Computed values

* tetrataenite (FeNi): SevenNet-0 (machine-learned potential) E − E(CsCl-type) -86.84 meV atom⁻¹